An In atom (bonded to 5 O; to 6 O without the defect; 2.73 Å from the defect) at an O vacancy (charge +2; the missing O was bonded to 2 In and 1 Ga; nearest metals Ga at 1.7 Å, In at 2.5 Å, In at 2.7 Å, Zn at 3.1 Å and In at 3.4 Å) in amorphous InGaZnO4 of low density (4.75 g/cm³) was studied in LAK on r²SCAN geometries (remark: such values missed their lab check, which had only other elements; a learned potential made the glass), where its C_Q(¹¹⁵In) equals 291 MHz.